formula; symmetry; theory; net moment [μB/atom]
Sr5Sb3; P63/mcm; r²SCAN+rVV10; 0.12
Hf2MnCo2; Immm; r2SCAN; 0.00